Simulation summary

r2SCAN gives SrCaAsI (#25) (under biaxial strain of -0.5% in the (001) plane) a conduction-band effective mass of 0.31 m_0.
LAK predicts that NaCaBO3 (C2/c) has a conduction-band effective mass of 0.52 m_0.